Within r2SCAN+SOC, TaGe (Cmmm) is found to have a density of electronic states g(E) within roughly 0.4 eV on either side of the Fermi level of 0.601 states/eV per atom.

Br3 Cl1 H3 I2 La3 (Cm, #8) was studied in rVV10, where its formation energy from the elements equals -1.8 eV/atom.

In2 S2 Se2 Zn1 (P1, #1) (under 8 GPa pressure) was studied in HSE06, where its first-shell Se bond distance (max.) equals 2.541 Å and its volume change equals -14.90 %.

Within LDA, ordered Zn0.5Hg0.5Se0.25Te0.75 (P3m1, #156) (remark: without LO-TO splitting) is found to have a highest Γ-point phonon frequency of 196 cm^-1.

Ge2 Si1 Sn3 (Imm2, #44) was studied in PBEsol, where its formation energy from the elements equals 0.0 eV/atom.

Within HSE06+D3(BJ), As1 Bi3 S3 Te3 (Pm, #6) (with the lattice vectors of Bi3SbS3Te3) is found to have a calculated bandgap energy of 0.5 eV.

Within r2SCAN, K1 Mg4 Sb3 (R-3m, #166) (+1% (0001) biaxial strain) (remark: without LO-TO splitting) is found to have a highest Γ-point phonon frequency of 309 cm^-1.

ordered NaGa0.5Al0.5O2 (I-4, #82) was studied in HSE06, where its atomic volume equals 13 Å3/atom.